First-principles data

formula	symmetry	case	functional	remark	result
h-BN	-	substitutional P impurity at the N site (PN)	DD-RSH-CAM	-	most positive stable charge state 1 e; minimum stable charge state -2 e
Si	Fd-3m	interstitial N at the perfect 60° dislocation, Burgers vector 1/2⟨110⟩, line along ⟨110⟩, glide plane (111), core structure: glide set, with a 5/7 ring and its core atoms paired along the line, one defect per 15.4 Å of line	r²SCAN	not checked against measurements	ε(+1/0) − E_VBM in the bulk 0.24 eV; ε(0/-1) − E_VBM in the bulk 0.57 eV
CF3COOH adsorbate on a dried a-SiO2 slab with strained, exposed Si and 1.4 free OH groups/nm²	-	undissociated, 0.69 molecules/nm²	RPBE-D3//r2SCAN+rVV10	the same calculation in r2SCAN+rVV10 missed its lab check; one small patch, and a learned potential made the glass; the surface is metastable, as it has a lower form; at best metastable, as a reacted form is lower in r2SCAN+rVV10	E_slab+ads − E_slab − E_ads,free -0.68 eV
M-phase (P21/c) ZrO2 (110) film with 7 layers of metal ions and vacuum on both sides	-	zero adsorbate coverage	one-shot HSE06 on r2SCAN+rVV10 orbitals and geometries	not checked against measurements; the k-mesh can miss a band edge	EEA from the bulk CB edge on the high-vacuum-level side of the film 1.60 eV; electron affinity (EA) based on the bulk conduction band edge, on the side where the vacuum level is lower 1.53 eV
an adlayer of NH on N/Ti-terminated TiN(100)	-	1.07 nm² cell	RPBE//rev-vdW-DF2	not checked against measurements; the surface itself rearranges	average formation energy per adsorbate at a coverage of 8.4 nm⁻², relative to gas-phase NH3 and H2 1.27 eV; average formation energy per adsorbate at a coverage of 9.3 nm⁻², relative to gas-phase NH3 and H2 1.32 eV
clean ruthenium (0001) surface	-	reaction Hf(NMe2)4 → Hf(NMe2)3* + NMe2* (Hf(NMe2)4 = tetrakis(dimethylamido)hafnium) at a full inhibitor layer of butanal (bound by butanal → C4H7O* + ½ H2; 3.8 per nm²), less one molecule per cell,, 1.57 nm² supercell, gas pressure 10 Pa	transition-state theory on rev-vdW-DF2//r2SCAN+rVV10	not checked against measurements; a higher saddle may lie on the way; the inhibitors move aside, over an unknown barrier; the product can fall back, so it assumes a further step that takes 1 s; with estimated vibrations	log10 of the net turnover frequency in s⁻¹ at 150 °C, neglecting competing reactions -5.5; log10 of the net turnover frequency in s⁻¹ at 250 °C, neglecting competing reactions -8.3; log10 of the net turnover frequency in s⁻¹ at 350 °C, neglecting competing reactions -10.2
the gas-phase reaction SiH3Me → SiH3 + Me	-	-	ωB97M-V//PBE0-D3(BJ)	-	BDE at 298 K 377.2 kJ/mol; ΔGr at 298 K and 1 bar 331 kJ/mol; ΔGr at 500 K and 1 bar 298 kJ/mol; ΔGr at 700 K and 1 bar 266 kJ/mol
near-interface Si dangling bond with three O neighbours in SiO2/Si(001) (model 4)	-	3.3 Å into the amorphous SiO2 from interface 1, total charge 0, reaction: Si• + H2 → Si-H + H	r2SCAN + harmonic transition-state theory	one path at one site in one model; only H's modes are counted; no tunnelling; the same calculation in HSE06 missed its lab check	forward-rate isotope ratio, H over D, at T = 125 °C 4.6; forward-rate isotope ratio, H over D, at T = 400 °C 2.9
amorphous Si3N4 surface with 4.3 NH2 and 4.3 NH groups per nm² after MoO2Br2 reacts with N-H* to form N-MoO2Br* and release HBr	-	H2 adsorbed, lateral cell area: 1.16 nm²	transition-state theory on optB88-vdW//r2SCAN+rVV10	not checked against measurements; one patch of a glass that a learned potential made; the precursor's own reaction is doubtful; the slab has a lower form	Arrhenius E_des for intact molecular desorption at 250 °C 0.04 eV; lg(k_des/s⁻¹), molecular desorption, T = 150 °C 12.3; lg(k_des/s⁻¹), molecular desorption, T = 250 °C 12.4; lg(k_des/s⁻¹), molecular desorption, T = 350 °C 12.5; lg(k_des/s⁻¹), molecular desorption, T = 450 °C 12.5
MgO	#225	substitutional B impurity at the Mg site (BMg), charge state 0, 1 unpaired spin, B displaced from the lattice site, defect density 1e20 cm⁻³	r2SCAN + T-matrix and Boltzmann transport	this method missed its lab check; leaves out scattering by the defect's spin or reorientation	κ_lat at 300 K with boundary scattering (L = 20 nm) 15.6 W m-1 K-1; κ_lat at 300 K with boundary scattering (L = 100 nm) 23.9 W m-1 K-1; κ_lat at 300 K with boundary scattering (L = 1000 nm) 32.2 W m-1 K-1
clean tungsten (110) surface	-	reaction benzaldehyde → C7H5O* + H* (by C-H scission), lateral cell area: 1.13 nm²	RPBE//r2SCAN+rVV10	r2SCAN+rVV10 missed its lab check on barriers; a lower path may exist	activation barrier relative to the adsorbed state 0.68 eV; transition-state level, with the zero of energy at the separated reactants -1.47 eV
amorphous mixed oxide of indium, gallium and zinc in the atomic proportions 1:1:2	-	12 O atoms (those within 4 Å of the defect) at interstitial H (charge -1; as H on metal; nearest metals Zn at 1.7 Å, Zn at 1.8 Å, Ga at 2.2 Å, Zn at 2.9 Å and Zn at 3.1 Å)	r²SCAN	not checked against measurements; a learned potential made the glass; usually not the lowest form at this charge; includes a lasting rearrangement of the glass; without the cell's charged background, about 0.2 eV higher per unit of positive charge	initial-state contribution to the mean oxygen 1s binding-energy shift from the same atoms in the absence of the defect -0.05 eV
YAl3N4	#8	substitutional Na impurity at the Al site (NaAl), ordered alloy, Wyckoff position 2a, coordinated by 4 N at an average distance of 1.95 Å	r2SCAN with HSE06 band edges	such peaks were too low in GaN	PL band maximum ħω_max for radiative capture of a CBM electron in charge state -1 1.64 eV
rutile (TiO2)	-	substitutional Ir impurity at the Ti site (IrTi), chemical potentials referenced to the elemental phases	rev-vdW-DF2 with HSE06 band edges	not checked against measurements	defect formation enthalpy with the Fermi energy at midgap 7.50 eV; equilibrium charge state for a mid-gap Fermi level 0.00 e
SiF3N(CH3)2 adsorbed on the Si-terminated CoSi2(111) surface	-	-	RPBE//rev-vdW-DF2	the same calculation in rev-vdW-DF2 missed its lab check	chemisorption or physisorption energy (negative if bound) 0.38 eV; formation energy with gas-phase CH4, NH3, SiH4, HF and H2 molecules as reference -1.27 eV
AlClF2 adsorbed on the Al-terminated RuAl(100) surface	-	-	RPBE//rev-vdW-DF2	the same calculation in rev-vdW-DF2 missed its lab check on binding energies	harmonic-oscillator adsorption free energy at 10 Pa, 200 °C -0.74 eV; harmonic-oscillator adsorption free energy at 10 Pa, 300 °C -0.47 eV; harmonic-oscillator adsorption free energy at 10 Pa, 400 °C -0.20 eV